Simulation summary

Formula; Case; Functional; Remark; Result
amorphous AlOF; ligand transfer F* + AlH(CH3)2 → H* + AlF(CH3)2, which hands H to a top Al atom (originally bonded to 4 F and 2 O), 1.39 nm² cell; r²SCAN+rVV10; "one site of one small amorphous model; the ligand ends on another atom; the starting site has a lower form"; zero-point contribution to the reaction energy with reactants and products both at infinite separation 0.04 eV
reactant complex (RC) of the oxidative addition Pt(CH3)2(CO)(g) + CH3CH2I(g) → Pt(C2H5)(CH3)2I(CO)(g); S = 0; PW6B95-D3(BJ)//ωB97X-D3(BJ); not checked against measurements; ΔH(298 K) relative to separated reactants -74.8 kJ mol⁻¹